compound, space group, theory, result
Ca₂PtSn, "P2₁/m, monoclinic", r²SCAN, single-crystal elastic constant C66 7.5 GPa
Y₂Pd₃Al₉, "C2/c, monoclinic", r²SCAN, single-crystal elastic constant C46 2.0 GPa